First-principles data

DFT (r2SCAN) run on GaY5S4 in I4/m finished: nearest neighbours (Y–S) = 2.79 Å, nearest neighbours (Y–Ga) = 2.80 Å
DFT (r2SCAN) run on Sc4Pt7Ga6 in Im-3m finished: nearest neighbours (Pt–Ga) = 2.56 Å, nearest neighbours (Sc–Pt) = 2.91 Å
DFT (r2SCAN) run on CeCm4O10 in I4/mmm finished: nearest neighbours (Cm–O) = 2.34 Å, nearest neighbours (Ce–O) = 2.35 Å
DFT (r2SCAN) run on Ti3NbAl3 in P63/m finished: nearest neighbours (Ti–Al) = 2.70 Å, nearest neighbours (Nb–Al) = 2.82 Å
DFT (r2SCAN) run on Sr3Mg3In8 in Immm finished: nearest neighbours (In–In) = 2.93 Å, nearest neighbours (Mg–In) = 2.99 Å, nearest neighbours (Sr–In) = 3.49 Å
DFT (r2SCAN) run on GaIr4La2P3 in P-4m2 finished: nearest neighbours (Ir–P) = 2.34 Å, nearest neighbours (Ir–Ga) = 2.46 Å, nearest neighbours (La–Ir) = 3.16 Å
r²SCAN+rVV10 run on Ga2ZnTe4 in I-42m finished: nearest neighbours (Ga–Te) = 2.64 Å, nearest neighbours (Zn–Te) = 2.64 Å
DFT (r2SCAN) run on ZnPt2TiSr in I-4m2 finished: nearest neighbours (Pt–Zn) = 2.59 Å, nearest neighbours (Ti–Pt) = 2.59 Å, nearest neighbours (Sr–Pt) = 3.25 Å
DFT (r2SCAN) run on RbAl2F7 in P2/m finished: nearest neighbours (Al–F) = 1.71 Å, nearest neighbours (Rb–F) = 2.75 Å
DFT (r2SCAN) run on BaSrZnIn in F-43m finished: nearest neighbours (Ba–In) = 3.54 Å, nearest neighbours (Ba–Zn) = 3.54 Å, nearest neighbours (Sr–Zn) = 3.54 Å
r²SCAN+U run on Cu2La2O5 in Cc finished: nearest neighbours (Cu–O) = 1.88 Å, nearest neighbours (La–O) = 2.38 Å
DFT (r2SCAN) run on Na2Np2HfS6 in C2/m finished: nearest neighbours (Hf–S) = 2.56 Å, nearest neighbours (Np–S) = 2.78 Å, nearest neighbours (Na–S) = 2.88 Å
DFT (r2SCAN) run on InGa2Ge in R-3m finished: nearest neighbours (Ga–Ge) = 2.62 Å, nearest neighbours (In–Ga) = 2.96 Å
DFT (r2SCAN) run on RuNi2La6 in P21/c finished: nearest neighbours (La–Ru) = 2.75 Å, nearest neighbours (La–Ni) = 2.80 Å
r²SCAN+rVV10 run on Ba2TeCl2 in P-3m1 finished: nearest neighbours (Ba–Cl) = 3.12 Å, nearest neighbours (Ba–Te) = 3.53 Å
r²SCAN+U run on Np2NiK3O9 in P3m1 finished: nearest neighbours (Np–O) = 1.97 Å, nearest neighbours (Ni–O) = 2.06 Å, nearest neighbours (K–O) = 2.86 Å
r²SCAN+rVV10 run on InBa2O3I in P4/nmm finished: nearest neighbours (In–O) = 2.08 Å, nearest neighbours (Ba–O) = 2.53 Å, nearest neighbours (Ba–I) = 3.46 Å
r²SCAN+rVV10 run on C14H22I2N2O4PtS2 in P-1 finished: nearest neighbours (Pt–I) = 2.62 Å
DFT (r2SCAN) run on monoclinic ErO2H finished: nearest neighbours (O–H) = 0.96 Å, nearest neighbours (Er–O) = 2.24 Å
r²SCAN+rVV10 run on SiSCl in P-1 finished: nearest neighbours (Si–Cl) = 2.04 Å, nearest neighbours (Si–S) = 2.14 Å
r²SCAN+U+rVV10 run on MnK2Br2Cl2 in Immm finished: nearest neighbours (Mn–Cl) = 2.45 Å, nearest neighbours (Mn–Br) = 2.76 Å, nearest neighbours (K–Cl) = 3.01 Å
r²SCAN+U run on UTiF6 in Immm finished: nearest neighbours (Ti–F) = 1.97 Å, nearest neighbours (U–F) = 2.31 Å
DFT (r2SCAN) run on Au5Cs8H in I-4 finished: nearest neighbours (Cs–H) = 3.38 Å, nearest neighbours (Cs–Au) = 3.56 Å
DFT (r2SCAN) run on SnZn3Ag4Ba2 in P-4m2 finished: nearest neighbours (Ag–Zn) = 2.66 Å, nearest neighbours (Ag–Sn) = 2.79 Å, nearest neighbours (Ba–Ag) = 3.54 Å
DFT (r2SCAN) run on Hf4PSe5 in C2/m finished: nearest neighbours (Hf–P) = 2.53 Å, nearest neighbours (Hf–Se) = 2.65 Å
DFT (r2SCAN) run on Ca4Ga2Sn5 in P2/m finished: nearest neighbours (Ga–Ga) = 2.68 Å, nearest neighbours (Ga–Sn) = 2.91 Å, nearest neighbours (Sn–Sn) = 3.14 Å, nearest neighbours (Ca–Ga) = 3.19 Å
DFT (r2SCAN) run on Ru3Ba6O12Cl2 in P-3m1 finished: nearest neighbours (Ru–O) = 1.87 Å, nearest neighbours (Ba–O) = 2.54 Å, nearest neighbours (Ba–Cl) = 3.14 Å
DFT (r2SCAN) run on In6Ir6Sr in Immm finished: nearest neighbours (Ir–In) = 2.74 Å, nearest neighbours (In–In) = 2.88 Å, nearest neighbours (Sr–In) = 3.05 Å
r²SCAN+rVV10 run on C11H12N4O8Zn2 in P-1 finished: nearest neighbours (O–H) = 0.98 Å, nearest neighbours (C–H) = 1.08 Å, nearest neighbours (C–O) = 1.22 Å, nearest neighbours (C–N) = 1.32 Å, nearest neighbours (C–C) = 1.33 Å, nearest neighbours (Zn–O) = 1.94 Å
DFT (r2SCAN) run on AlSc3 in Pm-3m finished: nearest neighbours (Sc–Al) = 3.14 Å, nearest neighbours (Sc–Sc) = 3.14 Å
DFT (r2SCAN) run on Na3Cr3TiSe8 in R-3m finished: nearest neighbours (Cr–Se) = 2.55 Å, nearest neighbours (Ti–Se) = 2.58 Å, nearest neighbours (Na–Se) = 2.96 Å
DFT (r2SCAN) run on Pu2YNaS4 in P2/m finished: nearest neighbours (Y–S) = 2.76 Å, nearest neighbours (Na–S) = 2.80 Å, nearest neighbours (Pu–S) = 2.81 Å